Computed values

According to rev-vdW-DF2 on r²SCAN+rVV10 geometries, the reaction Sn-O + H2 → Sn-H + H-O of one molecule with one Sn-O bond in a-ZnSnO3 (at one 2.09 Å bond picked as typical, with the attacked Sn bonded to 6 O, and the leaving O to 2 Sn and 1 Zn at angles of 98° and 108° to the bond) (remark: not checked against measurements; a learned potential made the glass; the search is unsure in glasses with a metal) has a reactant complex energy with respect to the isolated molecule and the empty glass of 0.85 eV.